First-principles data

At the PET-OMAD-S (machine-learned potential) level, SrCu2O2 (I41/amd) (+1.5% biaxial strain in the (001) plane) shows a strain-induced change in total energy of 1.630 meV per atom and an average in-plane normal stress (+ tensile, − compressive) of 1.209 GPa.